DFT results

[r²SCAN] FePd6V (P4/mmm): magnetisation = 0.60 T, spin polarisation at Fermi level = 17 %
[r²SCAN] ordered Zr0.5Ti0.5Mn (P4/mmm): magnetisation = 0.68 T, spin polarisation at Fermi level = -40 %
[r²SCAN+U] AsKO5V (Pna2_1): magnetisation = 0.10 T
[r²SCAN] MnS4V2 (C2/m): magnetisation = 0.096 T